Calculations on the reaction MoO2Br2 → MoO2Br2* (between the inhibitors) at a full inhibitor layer of bis(dimethylamino)dimethylsilane (bound by SiMe2(NMe2)2 → SiC6H17N2* + ½ H2; 2.0 per nm²) on clean (110) facet of Mo (10 Pa gas pressure, 1.54 nm² cell) with transition-state theory on optB88-vdW//r2SCAN+rVV10 (remark: not checked against measurements; from a constrained structure, not a true saddle; the adsorbed precursor is ionized, so this holds only at about one per cell; the inhibitors move aside, over an unknown barrier; the top may be a constrained point on the way into the layer; with estimated vibrations) yield a log10 of the forward rate constant from the adsorbed state (s⁻¹) at 400 °C of 10.1.

With DFT-r2SCAN, we obtain for an O atom (bonded to 1 In, 1 Ga and 1 Zn at 1.83 to 2.12 Å) in a-InGaZnO4 (low density, 5.24 g/cc) (quenched sample no. 5, free of defects) (remark: such values missed their lab check; a learned potential made the glass) a C_Q(¹⁷O) of 5.68 MHz and an asymmetry η_Q of the quadrupole coupling tensor of 0.59.

With r2SCAN on r2SCAN+rVV10 geometries, we obtain for a surface O atom (bonded to Si, and to Zr of the adsorbate; 0.6 Å below the adsorbate-free surface's top heavy atom) beside reacted Zr(NEtMe)4 (split into C9H24N3Zr (on O and Si) and C3H8N (on Si)) on dried amorphous SiO2 substrate with exposed, strained silicon sites and 1.4 × 10¹⁴ free OH groups per cm² (0.69 nm⁻² coverage) (remark: one small patch, and a learned potential made the glass; the surface is metastable, as it has a lower form; other products may be lower) a Bader effective charge of oxygen in the ground state of -1.47 e and a Bader charge on O in the core-hole state, including the charge of the hole of -0.85 e.

With DFT-r2SCAN, we obtain for a Zn atom (with a share of the trapped electrons; neighbours O at 1.94 and 2.10 Å; nearest metal Zn at 2.59 Å; 2.65 Å from the defect) at interstitial H (charge -1; as a hydroxyl; nearest metals Zn at 2.5 Å, Zn at 2.6 Å, In at 2.7 Å, In at 2.9 Å and Zn at 2.9 Å) in amorphous mixed oxide of indium, gallium and zinc in the atomic proportions 2:1:3 (remark: a learned potential made the glass; it may ionize in a larger cell; metals trap two of the electrons, and in HSE06 such forms are almost never as stable as charge +1) a number of s electrons gained within the atom's sphere on introducing the defect of 0.11.

Calculations on CH3C surface species on a NbSi2(10-12) slab with silicon termination with optB88-vdW//rev-vdW-DF2 (remark: the same calculation in rev-vdW-DF2 missed its lab check) yield an E_f (vs. CH4(g), H2(g)) of 1.31 eV.

Calculations on S at the coincidence interface of Ir(111) with TiN(001) (substituting on the most compressed Ir site, one solute atom per 1.02 nm², matched at 16:11 surface cells, rotated by 4.3°, TiN strained by 3.6% and 0.3%) with DFT-r2SCAN (remark: not checked against measurements; an idealized interface, with no sites tried inside the TiN) yield an E_seg relative to a substitutional site in bulk Ir (negative if bound) of -0.44 eV.

Calculations on the vaporization of solid Ta2I10 to Ta2I10(g) (molecular crystal (hypothetical), prototype: Nb analogue, space group: P-1, f.u. per primitive cell: 1) with rev-vdW-DF2 (remark: this method missed its lab check on differences between like compounds) yield a zero-point energy difference (gas − solid) of -1.6 kJ/mol.

With DFT-r2SCAN, we obtain for tetragonal (P42/nmc) ZrO2 with Sr on 3.12% of the cation sites and compensating vacancies on 1.56% of the O sites (clamped to the polar phase's (111) plane at +2% biaxial strain, in its own lowest orientation, one quasi-random Zr31SrO63 cell) (remark: the same calculation in r2SCAN+rVV10 missed its lab check; the tetragonal cell is distorted, and is tetragonal only on average) a tr(ε^S)/3 (static, relative) of 32.3, a zero-frequency out-of-plane permittivity, strain-clamped, with the fourfold axis roughly 55° from the film normal of 29.6, a smallest principal component of the clamped static dielectric tensor of 22.2, a middle eigenvalue of the static dielectric tensor at fixed strain of 33.9 and a largest principal static relative permittivity ε^S of 40.7.